We ran OFR2 on the (0001) surface of Pt3In [P63/mmc] (11.5 Å film) and found that its work function is 5.04 eV.
When the (010) surface of NbWMo4 [Cmm2] (4.5 Å film) is calculated with DFT-PBEsol, the work function is 4.57 eV.
When the (010) surface of LaPdAuSn2 [P21/m] (thickness t = 4.6 Å) is calculated with DFT-PBEsol, the work function is 4.23 eV.
We ran DFT-PBEsol on the (111) surface of Cu3Sn [Pm-3m] (thickness t = 11.0 Å) and found that its work function is 4.55 eV.
We ran DFT-r2SCAN on the (110) surface of WMoGe2Si2 [P4/mmm] (6.9 Å film) and found that its work function is 4.34 eV.
When the (110) surface of ScRhCoIn [F-43m] (thickness t = 6.6 Å) is calculated with r2SCAN+rVV10, the work function is 4.22 eV.
We ran DFT-PBEsol on the (110) surface of BeSiSb2 [I-42d] (thickness t = 6.1 Å) and found that its work function is 4.78 eV.
When the (100) surface of Ba2Cu3O5 [Cmmm] (thickness t = 7.9 Å) is calculated with DFT (LDA), the work function is 4.04 eV.